DFT results

crystal, method, remark, "neutral-state formation energy at Hf-rich chemical potentials, with hexagonal close-packed scandium as the Sc source [eV]", "neutral-state formation energy at S-rich chemical potentials, with hexagonal close-packed scandium as the Sc source [eV]"
Sc substituting for Hf in free-standing monolayer 1T-HfS2, DFT-HSE06, "depends on the cell's size; a lower bound, as the guest's own compounds aren't counted; not checked against measurements", 1.04, -4.27